Within a collision-limit estimate on r2SCAN-D4//PBE0-D3(BJ), the gas-phase reaction W(OH)6 → W(OH)5 + OH (remark: not checked against measurements) is found to have a log10 k∞ (s⁻¹), upper bound, 200 °C of -19.0, a log10 k∞ (s⁻¹), upper bound, 300 °C of -12.4 and a log10 k∞ (s⁻¹), upper bound, 400 °C of -7.9. Within a collision-limit estimate on ωB97M-V//PBE0-D3(BJ), the gas-phase reaction CoF3 → CoF2 + F (remark: not checked against measurements; unsure, as CCSD(T) disagrees) is found to have a log10 k∞ (s⁻¹), upper bound, 200 °C of -14.6, a log10 k∞ (s⁻¹), upper bound, 300 °C of -9.3 and a log10 k∞ (s⁻¹), upper bound, 400 °C of -5.5. Within a collision-limit estimate on r2SCAN-D4//PBE0-D3(BJ), the gas-phase reaction AlH2Br → AlH2 + Br (remark: not checked against measurements) is found to have a log10 k∞ (s⁻¹), upper bound, 200 °C of -30.7, a log10 k∞ (s⁻¹), upper bound, 300 °C of -22.5 and a log10 k∞ (s⁻¹), upper bound, 400 °C of -16.8. Within a collision-limit estimate on PBE0-D3(BJ), the gas-phase reaction Nb(OEt)5 → Nb(OEt)4 + OEt (remark: not checked against measurements) is found to have a log10 k∞ (s⁻¹), upper bound, 200 °C of -18.2, a log10 k∞ (s⁻¹), upper bound, 300 °C of -11.4 and a log10 k∞ (s⁻¹), upper bound, 400 °C of -6.6.